Compound, Space group, Case, Theory, E(ε) − E(0) [meV per atom], ⟨σ_∥⟩ (tension positive) [GPa]
cubic HgTe, "F-43m, No. 216", "+2.4% biaxial strain in the (001) plane, other dimensions held", rVV10, 9.558, 1.612